| Crystal | Symmetry | Method | ε$_{s}$ |
|---|---|---|---|
| orthorhombic RbGeBr$_{3}$ (rubidium germanium tribromide) | Pna2$_{1}$ | r2SCAN and r2SCAN+rVV10 | 9.2 |
| orthorhombic AlLa$_{3}$Se$_{6}$ | Cmc2$_{1}$ | r2SCAN and r2SCAN+rVV10 | 13.0 |
| monoclinic MnGeS$_{4}$ | C2/m | r2SCAN+rVV10 and PBEsol+U | 20.9 |
| orthorhombic ordered Hg$_{0.5}$Cd$_{0.5}$Te | Pbcn | r2SCAN and r2SCAN+rVV10 | 14.2 |
| orthorhombic CrLaOS$_{2}$ | Pnma | r2SCAN and PBEsol+U | 19.6 |
| B20 osmium monosilicide | - | r²SCAN | 33.0 |
| rhombohedral GaInMgO$_{4}$ | R3m | r²SCAN | 9.4 |
| orthorhombic ordered In$_{0.2}$Al$_{0.8}$Sb | Imm2 | r2SCAN and r2SCAN+rVV10 | 12.3 |